First-principles data

When B bound to the Si vacancy in Ni2Si [Pnma] is calculated with RPBE on rescaled r2SCAN geometries (remark: not checked against measurements), the log₁₀(N_vac/N_host) for a trapped B fraction of 0.5 at T = 100 °C is -35.8, the log₁₀(N_vac/N_host) for a trapped B fraction of 0.5 at T = 400 °C is -20.1 and the log₁₀(N_vac/N_host) for a trapped B fraction of 0.5 at T = 800 °C is -12.9. We ran r²SCAN on B trapped at a vacancy of Al in Ta2AlC [P63/mmc] (remark: not checked against measurements; the lowest interstitial has a host atom off its site, which may take a high barrier to reach; in the undisturbed crystal it would dissolve less, bind to vacancies more strongly and perhaps move faster) and found that its log₁₀(N_vac/N_host) for a trapped B fraction of 0.5 at T = 100 °C is -18.6, its log₁₀(N_vac/N_host) for a trapped B fraction of 0.5 at T = 400 °C is -11.0 and its log₁₀(N_vac/N_host) for a trapped B fraction of 0.5 at T = 800 °C is -7.5.